Computed values

| Formula | Space group | System | Functional | Electron affinity [eV] |
|---|---|---|---|---|
| Rb4KH5 | R-3m | (11-20) surface, 8.3 Å film | HISS | 0.66 |
| orthorhombic ScAuSnS$_2$Se | Cmcm | (010) facet, 7.0 Å film | hybrid DFT (HSE06) | 3.37 |
| monoclinic lanthanum diselenide | P2$_1$/c | (001) facet, 4.2 Å film | hybrid DFT (HSE06) | 3.39 |
| triclinic InGaB$_2$As$_4$ | P1 | (010) facet, 3.7 Å film | HISS | 3.71 |